alpha-quartz SiO2 (P3221), interstitial Cu, charge +2, spin 1/2, about C1 symmetry, nucleus: O with 2 Si at 1.68 to 1.69 Å and 1 Cu at 1.89 Å, 1.89 Å from the atom with the most spin, mean of 2 alike by HSE -> integrated p spin density inside the atomic PAW sphere 0.044 electrons
sinoite (disilicon dinitride oxide), vacancy on the N sublattice, charge +2, spin 1/2, about C1 symmetry, nucleus: N with 3 Si at 1.69 to 1.74 Å, 1.69 Å from the atom with the most spin by HSE (remark: this charge is never the stable one) -> integrated p spin density inside the atomic PAW sphere 0.036 electrons
monoclinic HfO2 (P21/c), Cr on Hf's site, charge -2, spin 2, about C1 symmetry, nucleus: O with 2 Hf at 1.97 to 2.08 Å and 1 Cr at 1.98 Å, 1.98 Å from the atom with the most spin by HSE -> integrated p spin density inside the atomic PAW sphere 0.002 electrons
sapphire (aluminum(III) oxide), La at the Al position, charge +2, spin 1, about C1 symmetry, nucleus: O with 3 Al at 1.88 to 2.00 Å and 1 O at 2.12 Å, with the most spin, mean of 2 alike by HSE -> integrated p spin density inside the atomic PAW sphere 0.469 electrons